- ReS₈Ti₂W in P-6m2, #187, +1.6% equibiaxial strain in (0001): r2SCAN meta-GGA (remark: doubtful: the average over energy may be far from the value at the Fermi level itself, and can even change the other way) density of states within about 0.4 eV of the Fermi level 0.310 states/eV per atom, spin polarisation near the Fermi level 33.25 %
- ordered Li<sub>9</sub>Sn<sub>2.5</sub>Si<sub>1.5</sub> in P3m1, No. 156, on the lattice of Li18Si3Ge5: r2SCAN meta-GGA density of states within about 0.4 eV of the Fermi level 0.188 states/eV per atom